Crystal & Space group & Case & Theory & Remark & Result & lab value \\
\hline
tetragonal Rh$_{4}$Ni & No. 87 & at 10 GPa & MACE-MPA-0 (machine-learned potential) & - & minimum optical phonon frequency ω$_{min}$ at the Γ point (imaginary modes negative) 144.9 1/cm & - \\
rhombohedral ScLiTe$_{2}$ & No. 160 & - & r2SCAN meta-GGA & - & ΔE$_{f}$ -1.37 eV/atom & - \\
ScAlRu2 & Fm-3m & - & RPA@r2SCAN & - & ΔE$_{f}$ -0.54 eV/atom & - \\
tetragonal Mg$_{4}$Pd$_{3}$In & No. 123 & - & r2SCAN meta-GGA & - & ΔE$_{f}$ -0.58 eV/atom & - \\
rhombohedral Mo$_{2}$Ti$_{3}$Mn & No. 166 & - & SCAN+rVV10 & - & mean density of states in a window of roughly ±0.2 eV centred on E$_{F}$ 0.953 states/eV per atom & - \\
cubic BaSrZnSeO$_{6}$ & No. 216 & - & DFT (PBEsol) & - & ΔE$_{f}$ -1.86 eV/atom & - \\
monoclinic Nb$_{2}$O$_{5}$ & No. 12 & - & r2SCAN meta-GGA & without LO-TO splitting & highest optical phonon frequency at Γ 968 1/cm & highest zone-centre phonon 995 cm⁻¹ (N, 298 K) \\
orthorhombic Mg$_{3}$CdO$_{4}$ & No. 25 & - & TASK & - & electron effective mass 0.38 m₀ & - \\